[MACE-MPA-0 (machine-learned potential)] Zr4C3N (Pm-3m): longitudinal speed of sound in a polycrystal = 8.837 km/s, transverse speed of sound in a polycrystal = 5.327 km/s, elastic Debye temperature = 748.1 K